Computed values

tetragonal CuSn3O4 [P4mm]
functional: r2SCAN+rVV10
volume: 16.3 Å³/atom